Computed values

We ran DFT-r2SCAN on a neutral Sr vacancy (V(Sr)) in BaSrSi (space group No. 62) (pure-element reservoirs, 24-atom supercell) and found that its defect formation energy is 2.42 eV.
We ran r²SCAN+rVV10 on the (110) surface of IrNiCu2 (space group P4mm) (3.7 Å film) and found that its calculated band gap is 0.00 eV.
We ran r²SCAN+D3(BJ) on TaS2 (space group No. 166) and found that its density of states within about 0.4 eV of the Fermi level is 0.437 states/eV per atom.
When the (001) face of BeTl2GeTe4 (space group No. 121) (thickness t = 9.8 Å) is calculated with DFT-PBEsol (remark: doubtful), the work function is 4.82 eV.
We ran DFT (LDA) on WCo2Al (space group No. 123) and found that its density of states within about 0.2 eV of the Fermi level is 0.473 states/eV per atom and its mean Fermi velocity is 3.859 10⁵ m/s.
We ran DFT-PBEsol on a neutral Zr antisite on the Ru site (Zr(Ru)) in ZrNbRu2 (space group No. 225) (pure-element reservoirs, 32-atom supercell) and found that its defect formation energy is 0.40 eV.
When MgGeP2 (space group P-4m2) is calculated with B1WC, the calculated widest gap near the Fermi level is 1.079 eV and the calculated gap between filled and empty levels is 1.079 eV. In experiments on MgGeP2 (sphalerite, F-43m), the band gap is 2.0 eV.
When Cd4SSe2Te (space group No. 121) is calculated with HISS, the calculated band gap is 1.88 eV.